PBEsol+D3(BJ) gives Al₂AsSb [P4̄m2, No. 115] (-1.5% uniaxial strain along [110]) a cell volume per atom of 25 Å³ per atom.
r2SCAN gives cadmium hafnate [R3̄, No. 148] (+2.4% biaxial strain in the (10-10) plane, other dimensions held) a strain energy of 14.97 meV/atom and a half-trace of the in-plane stress tensor (compression negative) of 7.205 GPa.